DFT results

Formula; Symmetry; Case; Theory; Remark; Result
monoclinic W3S4Te2; Cm, #8; Se_Te (site 1 of 2), 1 out of 6; r2SCAN+D3(BJ); -; "a 13.27 Å; unit-cell parameter b 3.274 Å; c-axis lattice parameter 10.05 Å; average distance from the impurity site to the 3 nearest atoms 2.530 Å; change in average atomic volume -1.082 %"
(100) tetragonal Na2HgSnSe4 surface; I-4, #82; thickness t = 6.7 Å; DFT-HSE06; -; theoretical direct gap E_g,dir 3.060 eV
tetragonal SrCuO2; -; Sc_Sr, 1 out of 8; AM05; -; mean density of states in a window of roughly ±0.4 eV centred on E_F 0.183 states/eV per atom
triclinic SrAg3Ga9; P-1, #2; V_Ga^{0} (site 5 of 5), 26-atom cell, chemical potentials of the pure elements; OFR2; doubtful: it includes the strain energy of another functional's geometry; formation enthalpy 0.25 eV
CrMnSb2O8; Cmmm; -; r2SCAN+rVV10; not the ground state; largest on-site spin moment 3.483 Bohr magnetons
TiRh2Si; I4/mmm; neutral Si-on-Rh antisite, 32-atom cell, from the pure elements; DFT-r2SCAN; -; formation enthalpy 2.61 eV
(11-20) rhombohedral Cu4Al3 surface; R3m, #160; thickness t = 6.8 Å; BLYP; doubtful: it includes the strain energy of another functional's geometry; surface energy per unit area 0.72 J/m2
monoclinic InGaSe3; C2/m, #12; freestanding sheet, 2 layers thick; r2SCAN+D3(BJ); -; ionization energy 6.31 eV
MgRuCoGe; F-43m; neutral Ge-on-Mg antisite, 32-atom cell, from the pure elements; DFT-r2SCAN; -; formation enthalpy -0.79 eV
Ta3TiVC5; R3m; neutral Ta vacancy (site 2 of 3), 40-atom cell; DFT-r2SCAN; -; "mean radial shift ⟨Δr⟩ of the defect's first neighbours (negative if inward) 0.042 Å; maximum change in position of a host atom 0.161 Å"
tetragonal YV2Al4; I4/mmm, #139; v_V^{0}, 28-atom cell, chemical potentials of the pure elements; DFT-r2SCAN; doubtful: the cells may be in different spin or electronic states, so their differences needn't come from the stated change; formation enthalpy 1.61 eV
Zr3TiB2; Cm; -; mBEEF; -; "mean density of states in a window of roughly ±0.4 eV centred on E_F 0.759 states/eV per atom; mixing energy relative to Zr2B and Ti2B in the C2/m structure 38.42 meV/atom"
(11-20) trigonal RuRhCoAl surface; P3m1, #156; thickness t = 5.4 Å; HISS; -; "mean density of states in a window of roughly ±0.2 eV centred on E_F 0.211 states/eV per atom; spin polarisation in the vicinity of the Fermi level 5.54 %; largest on-site spin moment 2.421 Bohr magnetons"
(101) tetragonal Nb4Sn3 surface; I4/mmm, #139; thickness t = 10.6 Å; HISS; -; theoretical VBM–CBM gap 0.00 eV
A15 Nb3Sn; Pm-3n, #223; Si_Sn, 1 out of 8; OFR2; doubtful: it includes the strain energy of another functional's geometry; substitution energy E_sub -0.72 eV
orthorhombic NbCoTe2; Cmce, #64; freestanding sheet, 2 layers thick; DFT-PBEsol; -; theoretical VBM–CBM gap 0.00 eV